compound	case	theory	remark	result
non-crystalline Si₃N₄ with 4.3 surface NH₂ and 4.3 surface NH per square nanometer	reaction NH2* + Si(OH)(OtBu)3 → C12H27O4Si* + NH3 (Si(OH)(OtBu)3 = tris(tert-butoxy)(hydroxy)silane), supercell area of 1.16 nm²	r2SCAN+rVV10	crowded by its periodic images; one patch of a glass that a learned potential made; the slab has a lower form	H–N separation at the saddle point for the bond that forms 1.02 angstrom; Si–O separation at the saddle point for the bond that forms 2.24 angstrom; O–H separation at the saddle point for the bond that breaks 1.91 angstrom; lower bound on the saddle-point imaginary frequency 107 cm⁻¹
bare TiN(100) slab	reaction SiMe3(NHSiMe3) → C6H18NSi2* + H* (by C-H scission, with the H going to the surface's N; SiMe3(NHSiMe3) = hexamethyldisilazane), supercell area of 1.16 nm²	r2SCAN+rVV10	-	H–N separation at the saddle point for the bond that forms 1.25 angstrom; C–H separation at the saddle point for the bond that breaks 1.52 angstrom; lower bound on the saddle-point imaginary frequency 1197 cm⁻¹
amorphous SiO₂ with 4.1 OH/nm²	reaction O-H* + SiH3(NSi2H6) → O-SiH3* + disilazane (first ligand exchange), surface supercell of 1.45 nm²	r2SCAN+rVV10	one patch of a glass that a learned potential made	TS distance between the H and N atoms that become bonded 1.04 angstrom; TS distance between the Si and O atoms that become bonded 2.32 angstrom; TS distance between the H and O atoms that become bonded 1.18 angstrom; transition-state interatomic distance of the O–H bond broken in the reaction, smaller of two values 1.21 angstrom; TS bond length of the longer of the two O–H bonds that are cleaved 1.84 angstrom; transition-state interatomic distance of the Si–N bond broken in the reaction 1.86 angstrom